Simulation summary

Calculations on a single Ru adatom on Ta(110) with 0.25 ML Pb substituted into the top layer with r²SCAN+rVV10 (remark: the added element's arrangement is assumed) yield a ΔE<sub>ex</sub> (exchange with a surface atom) of -1.415 eV.
Calculations on the O atom (of those within 4 Å) whose 1s level changes most at an O vacancy (charge 0) in amorphous InGaZnO<sub>4</sub> quenched at 3 K/ps with LAK on r²SCAN geometries (remark: such values missed their lab check; a learned potential made the glass; some sites may ionize in a larger cell; some sites include a lasting rearrangement of the glass) yield a ¹⁷O C_Q magnitude (mean of 31 sites) of 3.70 MHz, a minimum magnitude of the ¹⁷O quadrupolar coupling constant C_Q over 31 sites of 1.38 MHz, a largest absolute ¹⁷O quadrupole coupling constant C_Q among 31 sites of 5.37 MHz, a 1σ spread in the magnitude of C_Q(¹⁷O) across 31 sites of 1.08 MHz and a ¹⁷O C_Q magnitude (mean of the 5 sites with 1 In and 2 Ga neighbors) of 4.83 MHz.
With HSE06, we obtain for Al- and H-doped o-Hf<sub>0.5</sub>Zr<sub>0.5</sub>O<sub>2</sub> (Pca2₁), Al on 3.12% of cation sites and H on 1.56% of anion sites (stress-free, one quasi-random Zr16Hf15AlO63H cell) a mean static relative permittivity at constant strain of 22.7, a static relative permittivity ε<sub>r</sub> along the long axis a at constant strain of 19.5, a constant-strain static dielectric constant, b-axis component of 24.6 and a low-frequency dielectric constant along [001], the polar axis, at constant strain of 24.0.
Calculations on an O atom (bonded to 2 In and 1 Ga; 3.14 Å from the defect) at an O vacancy (charge 0; the missing O was bonded to 3 In; nearest metals In at 1.7 Å, In at 1.9 Å, In at 2.0 Å, In at 3.6 Å and Zn at 3.7 Å) in amorphous mixed oxide of indium, gallium and zinc in the atomic proportions 3:1:1 with LAK on r²SCAN geometries (remark: such values missed their lab check; a learned potential made the glass) yield a ¹⁷O quadrupole coupling C_Q (eQV_zz/h) of 4.21 MHz.
Calculations on CH<sub>4</sub> adsorbed on unpassivated 4H-SiC(11-20) (coverage 0.93 per nm², intact) with ωB97M-V//r²SCAN+rVV10 (remark: the same calculation in r2SCAN+rVV10 missed its lab check) yield an E<sub>slab</sub>+ads − E<sub>slab</sub> − E<sub>ads</sub>,free of -0.27 eV.
With HISS + one-dimensional multiphonon theory with HSE06 coupling, we obtain for selenium incorporated on the oxygen sublattice in bixbyite diindium trioxide (net spin 1 μB at charge +1 and 0 μB at charge 0) (remark: one charge is never the lowest (negative U); the host also self-traps holes; from an extrapolated curve; depends on where the coupling is taken; such values missed their lab check badly, and real capture can be far faster) a σ<sub>p</sub>(T = 300 K) for direct multiphonon capture of a hole at a defect of charge 0 of 1.4e-17 cm².
Calculations on gas-phase ligand exchange between PtF<sub>6</sub> and Al(CH<sub>3</sub>)<sub>2</sub>Cl to form PtClF<sub>5</sub> and Al(CH<sub>3</sub>)<sub>2</sub>F with collision theory for hard spheres 5 Å across (remark: not checked against measurements; no saddle was found, and the real rate may be far lower; the pair may be trapped as a complex) yield a log10 k<sub>∞</sub> at 100 °C (upper limit, k<sub>∞</sub> in cm³ molecule⁻¹ s⁻¹) of -9.6, a log10 k<sub>∞</sub> at 200 °C (upper limit, k<sub>∞</sub> in cm³ molecule⁻¹ s⁻¹) of -9.5, a log10 k<sub>∞</sub> at 300 °C (upper limit, k<sub>∞</sub> in cm³ molecule⁻¹ s⁻¹) of -9.5 and a log10 k<sub>∞</sub> at 400 °C (upper limit, k<sub>∞</sub> in cm³ molecule⁻¹ s⁻¹) of -9.5.
Calculations on a V_O–2F complex near the interface of SiO<sub>2</sub> on the polar Al<sub>0.25</sub>Ga<sub>0.75</sub>N faces (1.0 Å into the amorphous SiO2 from interface 1, the metal face, (0001), of Al0.25Ga0.75N against SiO2) with HISS (remark: one site in one model; shallow levels aren't counted) yield a charge state with the lowest formation energy at every Fermi level in the Al<sub>0.25</sub>Ga<sub>0.75</sub>N gap of 0.00 e.
With PW6B95-D3(BJ)//ωB97X-D3(BJ), we obtain for the reaction of NiCl<sub>2</sub> with Si<sub>2</sub>Cl<sub>6</sub> to form Ni(SiCl<sub>3</sub>)Cl and SiCl<sub>4</sub> in the gas phase (remark: not checked against measurements; spin-contaminated) an enthalpic barrier at 298 K from infinitely separated reactants along the singlet reaction path of 70.8 kJ mol⁻¹.
Calculations on an ordered monolayer of the phosphonic acid C2H7O3P (R-PO(OH)2 → RPO3H* + ½ H2, R = ethyl) on uncoated RuAl(110) substrate (3.19 molecules per nm², 2 per cell) with BEEF-vdW on rev-vdW-DF2 geometries (remark: this kind of calculation missed its lab check; r2SCAN+rVV10's magnetism here may be an artefact; such changes were mostly too negative) yield a work function shift relative to the uncoated surface of -1.38 eV.
With r2SCAN, we obtain for oxygen trapped by the carbon vacancy in V<sub>2</sub>AlC (vanadium aluminium carbide) [P6<sub>3</sub>/mmc] (O next to 6 V) a q<sub>Bader</sub>(O) of -1.36 e and an oxygen atomic volume V from Bader partitioning of 8.6 Å³.
Calculations on the etch step (*O)2Si(OH)2 + H2O(g) → (*O)Si(OH)3 + *OH (H2O breaking the Si-O back bond; once the site has reacted with 1 H2O) on α-SiO<sub>2</sub> (cristobalite) (101) functionalized with 4.9 NH<sub>2</sub> groups per nm² (1.63 nm² cell) with HSE06-D3(BJ)//r²SCAN+rVV10 with a CCSD(T) cluster correction (remark: r2SCAN+rVV10 missed its lab check on barriers; the surface is metastable, as it has a lower form) yield a reaction barrier measured from the adsorbed initial state of 1.67 eV, an E<sub>TS</sub> (relative to separated reactants) of 1.20 eV and a reverse barrier of 1.04 eV.
With B2GP-PLYP-D3(BJ)//ωB97X-D3(BJ), we obtain for the gas-phase ion-pair formation e⁻ + CrCp(CO)(NO) → CrCp(CO)⁺ + NO⁻ + e⁻ (remark: not checked against measurements) a thermochemical reaction threshold ΔE(0 K) of 8.25 eV.
With r²SCAN on HSE06 geometries, we obtain for a pair made of nitrogen on a lattice site and aluminum on a lattice site in cubic diamond (carbon) (charge -1, spin 1/2, about Cs symmetry, nucleus: C with 4 C at 1.53 to 1.55 Å, 2.35 Å from the atom with the most spin, mean of 2 alike) (remark: in a test radical the isotropic part was over 25% off the all-electron value) a ¹³C Fermi contact term a of 42.4 MHz and an axial component b of the carbon-13 hyperfine tensor (A∥ = a + 2b) of 3.04 MHz.
Calculations on a free-standing (111) slab of monoclinic (P21/c) Hf<sub>0.5</sub>Zr<sub>0.5</sub>O<sub>2</sub> with 6 cation layers (Hf and Zr in alternate planes, bare, doped with 2 La for Hf and 1 O vacancy per 49 Å² cell, dopants in the middle layers) with LDA on r²SCAN+rVV10 geometries (remark: not checked against measurements) yield a solution energy (hexagonal La<sub>2</sub>O<sub>3</sub> consumed, monoclinic HfO<sub>2</sub> formed) of 0.815 eV per La and a doping-induced change in vacuum-level offset (absolute value) of 0.47 eV.
With r²SCAN+rVV10, we obtain for an O vacancy near the SiO<sub>2</sub>/Si<sub>0.75</sub>Ge<sub>0.25</sub>(001) interface, with Si<sub>0.75</sub>Ge<sub>0.25</sub> strained to Si (5.7 Å into the amorphous SiO2 from interface 1, total charge 0, reaction: Si-Si + HF → Si-F + H-Si) (remark: one path at one site in one model; not checked against measurements) an E<sub>TS</sub> relative to neutral site + HF(g) of 1.03 eV and a final-state energy, E<sub>FS</sub>, with the bare neutral site and HF in the gas phase as the energy zero of -2.69 eV.
With r²SCAN+rVV10//rev-vdW-DF2, we obtain for atomic I on Co–Si-terminated CoSi(100) in the presence of 5.1 preadsorbed I per nm² (1.17 nm² cell) (remark: the same calculation in rev-vdW-DF2 missed its lab check on clean surfaces; the layer rearranges into a higher form than its reference, and a lower one may exist; the search may have missed a lower arrangement of the layer; the slab's lower magnetic state isn't used) a chemisorption or physisorption energy (negative if bound) of -1.35 eV and a change in E<sub>ads</sub> with respect to the pristine surface (positive = less strongly bound) of 1.44 eV.
With r2SCAN, we obtain for hydrogen interstitial defect in a-In-Si-O, In/Si = 14/1 (charge -1, as a hydroxyl whose O is bonded to In at 2.19 Å, In at 2.23 Å, In at 2.31 Å, with the next O 1.97 Å from H) (remark: a learned potential made the glass; this method's wavenumbers just missed their lab check) a harmonic O–H stretch wavenumber of 3470 cm^-1, a d_O-H of 0.979 Å and a Q<sub>B</sub>(H) of 0.57 e.
With harmonic transition-state theory on RPBE//rev-vdW-DF2, we obtain for the decomposition of surface-bound SiH(CH<sub>3</sub>)<sub>3</sub> to surface-bound Si(CH<sub>3</sub>)<sub>3</sub> and H on Mo(110) with 7.1 coadsorbed CH<sub>3</sub> per nm² (1.12 nm² cell) (remark: any barrier to entering the layer is left out; may be too fast, as any rise to the separated fragments isn't counted) a common logarithm of the reaction probability per surface collision from the gas phase at 300 °C, layer blocking not included of -20.0.
Calculations on an O atom (bonded to 4 In; 2.82 Å from the defect) at interstitial H (charge -1; as a hydroxyl; nearest metals Zn at 2.6 Å, In at 2.6 Å, In at 2.7 Å, In at 2.8 Å and In at 2.8 Å) in amorphous InZnO_x (In/Zn = 5/1) with HSE06 on r²SCAN geometries (remark: such values missed their lab check; a learned potential made the glass; it may ionize in a larger cell; metals trap two of the electrons, and in HSE06 such forms are almost never as stable as charge +1; includes a lasting rearrangement of the glass) yield a ¹⁷O quadrupole coupling C_Q (eQV_zz/h) of 3.89 MHz.
With r2SCAN, we obtain for platinum diffusion by exchange with a vacancy in NbN (niobium(III) nitride) [P-6m2] (on N's site, paired with a vacancy of N) (remark: not checked against measurements) a solute–vacancy binding energy (positive = attractive) of 0.76 eV.
Calculations on c-Ge (Fd-3m) at a substitutional Mg doping level of 6.8×10²⁰ cm⁻³ (atomic fraction 1.56%) (periodic array of neutral dopants, at the undoped r2SCAN lattice, no spin-orbit coupling, conduction band edge taken at L) with TASK on r²SCAN geometries (remark: not checked against measurements) yield a Fermi level depth below the valence band maximum (undoped host, rigid-band approximation, same hole concentration) of 0.543 eV and a N(E<sub>F</sub>) of the undoped host with rigid bands at the same hole concentration of 4.4e+21 per eV per cm³.
Calculations on HI on Rh(111) with 9.9 preadsorbed CO per nm² (1.01 nm² cell) with RPBE//rev-vdW-DF2 (remark: the same calculation in rev-vdW-DF2 missed its lab check on clean surfaces; the layer rearranges into a higher form than its reference, and a lower one may exist) yield a chemisorption or physisorption energy (negative if bound) of 0.80 eV.
Calculations on the reaction Y-O + NH3 → Y-NH2 + H-O of one molecule with one Y-O bond in vitreous Y<sub>2</sub>O<sub>3</sub> (at one 2.19 Å bond picked for a low transition state, with the attacked Y bonded to 6 O, and the leaving O to 3 Y at angles of 113° and 124° to the bond) with transition-state theory on r²SCAN+rVV10 (remark: not checked against measurements; a learned potential made the glass; other bonds change too; the search is unsure in glasses with a metal; the attacked bond doesn't fully break; includes a lasting rearrangement of the glass; no tunnelling or back reaction) yield a reaction rate per bond at 400 °C in equilibrium with a gas reservoir at 1 bar (log10 of the value in s⁻¹) of 5.9 and a reaction rate per bond at 900 °C in equilibrium with a gas reservoir at 1 bar (log10 of the value in s⁻¹) of 5.6.
Calculations on gadolinium incorporated on the arsenic sublattice in As<sub>2</sub>Se<sub>3</sub> (diarsenic triselenide) [C2/m] (on the 4i site with 6 Se neighbours at a mean 2.68 Å) with HSE06 (remark: this charge state isn't settled) yield a nearest-neighbor Gd-Se distance (charge state 0) of 2.83 Å, a magnitude of the Gd displacement from its lattice site for defect charge 0 of 0.21 Å, a nearest-neighbor Gd-Se distance (charge state -2) of 2.83 Å and a magnitude of the Gd displacement from its lattice site for defect charge -2 of 0.30 Å.
Calculations on the ligand transfer F* + SiCl2(CH3)2 → Cl* + SiFCl(CH3)2, which hands Cl to a top Al atom (originally bonded to 5 F) on (11-20) face of alpha-AlF<sub>3</sub> (1.39 nm² cell) with r²SCAN+rVV10 yield a ZPE correction to E<sub>a</sub> (from the adsorbed state) of 0.00 eV, a zero-point vibrational energy correction to the TS energy, with separated reactants as the zero of energy of 0.04 eV, a ZPE contribution to the adsorption energy of the unreacted adsorbed state of 0.03 eV and a ZPE correction to the reaction energy (separated reactants → separated products) of 0.00 eV.
With LDA, we obtain for a one-layer AlInSeTe<sub>2</sub> sheet isostructural with α-In<sub>2</sub>Se<sub>3</sub>, atomic layers Te-Al-Se-In-Te counted from the bottom (the polar form is the one with its fourfold metal below, in a form that is polar, but stacked as AbBaC, on its own relaxed lattice) (remark: not checked against measurements; the gap closes away from the polar form, so it's sensitive to the k-mesh) a relative energy with respect to the polar structure of 14.04 meV per 5-atom cell.
With r²SCAN+rVV10//rev-vdW-DF2, we obtain for loss of the acetylacetonate ligand from Al(acac)(CH<sub>3</sub>)<sub>2</sub>* giving Al(CH<sub>3</sub>)<sub>2</sub>* + acac* on Al-terminated Ni<sub>2</sub>Al<sub>3</sub>(10-11) (acac: acetylacetonate) (remark: this method puts whole depositions too far uphill) a reaction energy E<sub>rxn</sub>, non-interacting separate adsorbates of 0.57 eV.
With r²SCAN on r²SCAN+rVV10 geometries, we obtain for a C atom (bonded to 3 H and C; one of 2 alike) of intact adsorbed Ru(EtCp)2 on bare AlN (10-10) substrate (coverage 0.59 per nm²) (remark: partly dissociated, with a bond stretched by over 18%) a ground-state Bader charge of C of 0.00 e, a q<sub>Bader</sub>(C) with the core hole (hole charge included) of -1.11 e, an increase in the adsorbate's Bader electron population with the core hole (an overestimate of the charge transfer) of 0.18 and a range (max − min) of C 1s shifts over like atoms in the initial-state approximation of 0.24 eV.
With HSE06, we obtain for a pair made of nitrogen incorporated on the oxygen sublattice and fluorine incorporated on the oxygen sublattice in zircon-type ZrSiO<sub>4</sub> (charge +1, spin 1/2, about Cs symmetry) a summed spin population Σρ(F) of 0.00 electrons, a summed spin population Σρ(N) of 0.87 electrons, a summed spin population Σρ(O) of 0.13 electrons, a summed spin population Σρ(Si) of 0.01 electrons and a summed spin population Σρ(Zr) of -0.02 electrons.
With r²SCAN+rVV10 on rescaled rev-vdW-DF2 geometries, we obtain for a single Nb-for-Si substitution in the terminating Si plane of ZrSi<sub>2</sub>(021) (axes c < a < b) (remark: the same calculation in rev-vdW-DF2 missed its lab check on pure metals) an E<sub>sub</sub> (Nb replacing Si, solid Nb and Si as references) of 2.46 eV and an energy of the impurity at this site relative to the same kind of site 5.6 Å deep (negative means more stable here) of 0.82 eV.
Calculations on N on O's site next to Sn on Ga's site in β-Ga2O3 [C2/m] (charge +1, spin 1/2, on the Ga site with 6 O at a mean 2.00 Å and the O site with 3 Ga at a mean 1.87 Å, about Cs symmetry, nucleus: Ga with 6 O at 1.93 to 2.09 Å, 3.42 Å from the atom with the most spin) with PBEsol on HSE06 geometries (remark: the isotropic part lacks core polarization) yield a gallium-69 contact hyperfine constant of -7.54 MHz and a b(⁶⁹Ga) (axial hf term, A∥ = a + 2b) of 0.34 MHz.